Al4CO4 (Cmc21), +1% uniaxial strain along [100], other dimensions held by GGA-PBEsol => median photon energy of the optical transitions 8.700 eV, strain energy per atom 0.980 meV per atom, uniaxial stress (+ tensile, − compressive) 2.779 GPa
NaYSSe (R3m), +1.5% shear strain between [0001] and [1-100] by HSE06+BSE => median photon energy of the optical transitions 5.649 eV